| Compound | Functional | Remark | Result |
|---|---|---|---|
| gas-phase reaction WO2(OtBu)2 → WO2(OH)(OtBu) + Me2C=CH2 | CCSD(T)//ωB97M-V | not checked against measurements | ΔH^‡(298 K), single step 189.1 kJ/mol |
| surface reaction CH3C(O)2CHC(CH)O* + O* ⟶ CH3C(O)2CHC(C)O* + OH* on the Ru(10-11) slab | harmonic transition-state theory on rev-vdW-DF2 | this method missed its lab check on barriers | 200 °C forward rate constant per site at unit coverages, log10(k/s⁻¹) -3.5; 300 °C forward rate constant per site at unit coverages, log10(k/s⁻¹) -0.6; 400 °C forward rate constant per site at unit coverages, log10(k/s⁻¹) 1.4; lg(k_rev/s⁻¹) at 300 °C, site-normalised, unit coverages -0.4 |